Calculated properties

r²SCAN+rVV10 run on Sr2Fe2OS2Cl2 (space group I4/mmm), under uniaxial strain of -1% in the [001] direction finished: net magnetization = 0.89 μB per atom
optB88-vdW run on MnNiO2 (space group Cmmm), lattice parameters set to MgNiO2 values finished: net magnetization = 1.08 μB per atom